Simulation summary

r2SCAN, against HSE06's band edges gives interstitial Na in Al2Ge2O7 [No. 15] a donor level below the CBM of 0.86 eV and a trap depth of the deepest defect level, relative to the nearest band edge of 0.86 eV.

r2SCAN, against HSE06's band edges predicts that Ga on Ti's site in BaTi5O11 [P21/c] has a donor level below the CBM of 3.07 eV, a trap depth of the deepest defect level, relative to the nearest band edge of 1.22 eV and an ionisation energy EA of the gallium acceptor measured from the valence-band edge of 1.22 eV.

r2SCAN, against HSE06's band edges predicts that Mn on Y's site in Ba2Y2O5 [C2/m] has a donor level below the CBM of 2.60 eV, an acceptor energy level EA measured from the top of the valence band of 2.47 eV and a trap depth of the deepest defect level, relative to the nearest band edge of 1.88 eV.

a hydrogen-like model (on r2SCAN's band mass) gives interstitial Cl in GaAlSbAs [No. 160] (remark: a hydrogen-like estimate) a donor level below the CBM of 0.01 eV and a trap depth of the deepest defect level, relative to the nearest band edge of 0.01 eV.